First-principles data

A surface O atom (bonded to H and Zn, and to In of the adsorbate; donating an H bond to O; 0.6 Å above the adsorbate-free surface's top heavy atom) beside the adsorbed product of the step O-H* + In(NMe2)3 → O-In(NMe2)2* + HNMe2 on hydroxylated wurtzite ZnO(0001) (5.6 bridging OH/nm²) (adsorbed at a surface density of 0.92 × 10¹⁴ per cm²) was studied in r2SCAN ΔSCF on r2SCAN+rVV10 geometries (remark: its lab check passed, but had no case like this; the slab has an unscreened polarization field; the product may have lower forms), where its final-state (screening) part of the O 1s shift (relative to the substrate's own line) equals 0.93 eV.

Within PBEsol ΔSCF on HSE06 geometries, an O atom (bonded to 3 Hf at 2.01 to 2.25 Å; 0.4 Å from the defect's centre; 5.1 Å into the amorphous HfO2 from the interface) at an O vacancy (charge +2; 5.3 Å into the amorphous HfO2 from the interface) in a stack of HfO2 layer on the (001) surface of silicon (remark: atoms' shifts narrowly missed their lab check; one small model of the interface; includes a wider rearrangement of the stack; atoms move off their sites; the defect has rebonded away from its first site) is found to have a final-state (screening) part of the O 1s shift (relative to the mean line inside the amorphous HfO2 without the defect) of -0.03 eV.